DFT results

HISS run on (010)-oriented orthorhombic RbSnCl3 surface in Amm2, 19.0 Å film (remark: doubtful: it includes the strain energy of another functional's geometry) finished: surface energy per unit area = -0.10 J m⁻²
DFT (PBEsol) run on Ta3WRu2, film, in (101) orientation,, about 9 Å thick ({310} on the underlying cubic axes), with Pt for the outermost Ru finished: ⟨dNN⟩ = 2.667 Å, thickness between the outermost atoms = 8.019 Å, dNN between a substituted site and the rest of the film = 2.685 Å